First-principles data

formula	system	theory	remark	thermodynamic threshold (T = 0 K) [eV]
gas-phase dissociative electron attachment e⁻ + Mo(CO)5(py) → Mo(CO)4(py)⁻ + CO	py: pyridine	B2GP-PLYP-D3(BJ)//ωB97X-D3(BJ)	not checked against measurements	0.48
gas-phase dissociative ionization e⁻ + ScCl2(NHtBu) → ScCl2⁺ + NHtBu + 2 e⁻	-	B2GP-PLYP-D3(BJ)//ωB97X-D3(BJ)	not checked against measurements	11.42
gas-phase dissociative electron attachment e⁻ + SbH(NEtMe)2 → Sb(NEtMe)2 + H⁻	-	CCSD(T)//ωB97X-D3(BJ)	not checked against measurements	2.02
the gas-phase ion-pair formation e⁻ + Nb(O)HEt2 → Nb(O)Et2⁺ + H⁻ + e⁻	-	PBE0-D3(BJ)//ωB97X-D3(BJ)	not checked against measurements	8.72
gas-phase dissociative ionization e⁻ + GeMe2(OMe)2 → GeMe(OMe)2⁺ + CH3 + 2 e⁻	-	CCSD(T)//ωB97X-D3(BJ)	not checked against measurements	10.05
the gas-phase dissociative electron attachment e⁻ + CoCp(PH3) → CoCp⁻ + PH3	-	CCSD(T)//ωB97X-D3(BJ)	not checked against measurements; some of this molecule's thresholds have a large triples correction; a structure keeps a stray imaginary mode	0.81
the gas-phase dissociative electron attachment e⁻ + TeMe(OtBu) → TeMe⁻ + OtBu	-	CCSD(T)//ωB97X-D3(BJ)	not checked against measurements	0.63
the gas-phase dissociative electron attachment e⁻ + Nb(tBu)Cl4 → NbCl4⁻ + tBu	-	B2GP-PLYP-D3(BJ)//ωB97X-D3(BJ)	not checked against measurements	-1.10
gas-phase dissociative ionization e⁻ + Hf(NH2)3(NMe2) → Hf(NH2)2(NMe2)⁺ + NH2 + 2 e⁻	-	CCSD(T)//ωB97X-D3(BJ)	not checked against measurements	10.18
the gas-phase ion-pair formation e⁻ + SeMePh → SePh⁻ + CH3⁺ + e⁻	-	r²SCAN-D4//ωB97X-D3(BJ)	not checked against measurements	10.26
gas-phase dissociative ionization e⁻ + Ru(NH2)(hfac)(CO)2 → Ru(NH2)(hfac)(CO)⁺ + CO + 2 e⁻	hfac: hexafluoroacetylacetonato	B2GP-PLYP-D3(BJ)//ωB97X-D3(BJ)	not checked against measurements	9.79
gas-phase dissociative ionization e⁻ + SeMe(NiPr2) → SeMe + NiPr2⁺ (rearranged) + 2 e⁻	-	CCSD(T)//ωB97X-D3(BJ)	not checked against measurements	6.69
gas-phase ion-pair formation e⁻ + Se(NH2)(NHtBu) → Se(NHtBu)⁺ + NH2⁻ + e⁻	-	PBE0-D3(BJ)//ωB97X-D3(BJ)	not checked against measurements	9.40
the gas-phase dissociative ionization e⁻ + CoCp(PF3) → CoCp⁺ + PF3 + 2 e⁻	-	PBE0-D3(BJ)//ωB97X-D3(BJ)	not checked against measurements	8.54
gas-phase dissociative electron attachment e⁻ + BMe2(OPh) → BMe(OPh)⁻ + CH3	-	PBE0-D3(BJ)//ωB97X-D3(BJ)	not checked against measurements	4.05
gas-phase ion-pair formation e⁻ + PMe2(NEtMe) → PMe2⁻ + NEtMe⁺ (rearranged) + e⁻	-	CCSD(T)//ωB97X-D3(BJ)	not checked against measurements	7.58
the gas-phase dissociative ionization e⁻ + Ni(CO)3(PH3) → Ni(CO)3 + PH3⁺ + 2 e⁻	-	CCSD(T)//ωB97X-D3(BJ)	not checked against measurements; some of this molecule's thresholds have a large triples correction	10.94
gas-phase dissociative ionization e⁻ + Zr(NHMe)(NMe2)3 → Zr(NHMe)(NMe2)2 + NMe2⁺ (rearranged) + 2 e⁻	-	ωB97M-V//ωB97X-D3(BJ)	not checked against measurements	9.51
the gas-phase dissociative ionization e⁻ + NbCl5(OMe2) → NbCl5⁺ + Me2O + 2 e⁻	-	ωB97M-V//ωB97X-D3(BJ)	not checked against measurements	10.99
the gas-phase dissociative ionization e⁻ + GaCl2(iPr-amd) → GaCl(iPr-amd)⁺ + Cl + 2 e⁻	iPr-amd: N,N'-diisopropylacetamidinato	B2GP-PLYP-D3(BJ)//ωB97X-D3(BJ)	not checked against measurements	10.38
dissociative ionization of gaseous Cr(CO)5(OH2) to Cr(CO)5⁺ + H2O + 2e⁻ by electron impact	-	B2GP-PLYP-D3(BJ)//ωB97X-D3(BJ)	not checked against measurements; a ground state's spin is unsure	9.74
gas-phase ion-pair formation e⁻ + LaCp2(SH) → LaCp(SH)⁺ + Cp⁻ + e⁻	-	PBE0-D3(BJ)//ωB97X-D3(BJ)	not checked against measurements	7.59
the gas-phase ion-pair formation e⁻ + TeCl(NEt2) → TeCl⁻ + NEt2⁺ (rearranged) + e⁻	-	CCSD(T)//ωB97X-D3(BJ)	not checked against measurements	4.82
gas-phase dissociative electron attachment e⁻ + Cr(CO)4(SMe2) → Cr(CO)4⁻ + Me2S	-	B2GP-PLYP-D3(BJ)//ωB97X-D3(BJ)	not checked against measurements; spin-contaminated	0.10
gas-phase dissociative ionization e⁻ + Co(C2Me2)(CO)2(NO) → Co(C2Me2)(CO)(NO) + CO⁺ + 2 e⁻	C2Me2: 2-butyne	r²SCAN-D4//ωB97X-D3(BJ)	not checked against measurements	14.80
the gas-phase ion-pair formation e⁻ + MoCl3(NCMe) → MoCl2(NCMe)⁺ (rearranged) + Cl⁻ + e⁻	NCMe: acetonitrile	CCSD(T)//ωB97X-D3(BJ)	not checked against measurements	7.00
gas-phase ion-pair formation e⁻ + SbMe2Ph → SbMePh⁺ + CH3⁻ + e⁻	-	ωB97M-V//ωB97X-D3(BJ)	not checked against measurements	9.49
the gas-phase dissociative ionization e⁻ + Pt(vtms)(CO)2 → Pt(vtms)(CO) + CO⁺ + 2 e⁻	vtms: vinyltrimethylsilane	r²SCAN-D4//ωB97X-D3(BJ)	not checked against measurements	15.41
gas-phase dissociative ionization e⁻ + AlMe2(iPr-amd) → AlMe(iPr-amd)⁺ + CH3 + 2 e⁻	iPr-amd: N,N'-diisopropylacetamidinato	ωB97M-V//ωB97X-D3(BJ)	not checked against measurements	8.43
gas-phase dissociative ionization e⁻ + InH(NMe2)2 → InH(NMe2) + NMe2⁺ (rearranged) + 2 e⁻	-	ωB97M-V//ωB97X-D3(BJ)	not checked against measurements	8.26
gas-phase ion-pair formation e⁻ + CrO2(OiPr)2 → CrO2(OiPr)⁻ + OiPr⁺ (rearranged) + e⁻	-	r²SCAN-D4//ωB97X-D3(BJ)	not checked against measurements; the double hybrid and the other functionals disagree	6.98
gas-phase dissociative ionization e⁻ + MoO(NMe2) → MoO + NMe2⁺ (rearranged) + 2 e⁻	-	PBE0-D3(BJ)//ωB97X-D3(BJ)	not checked against measurements	9.40